First-principles data

r²SCAN+rVV10 run on Rb2K2BeAs2 (rubidium potassium beryllium arsenide) (R-3m) finished: computed Eg = 1.27 eV